Simulation summary

At the r2SCAN+rVV10 level, NiRh2Se4 in C2/m shows a bulk modulus B of 82 GPa.